Computed values

We ran r²SCAN+SOC on rhombohedral NaLi₂RhF₆ [R3, no. 146] and found that its Δ_SO is 0.24 eV, its hole-band spin splitting is 16 meV and its CB spin splitting is 3 meV. We ran r²SCAN+SOC on triclinic C₁₄H₁₀N₂NiO₄S₄ [P1̄, no. 2] and found that its Δ_SO is 0.16 eV, its hole-band spin splitting is 0.00 meV, its coefficient α of the SOC-induced valence-band spin splitting is 0.00 eV Å, its CB spin splitting is 0.00 meV and its spin-splitting parameter α of the conduction band is 0.00 eV Å.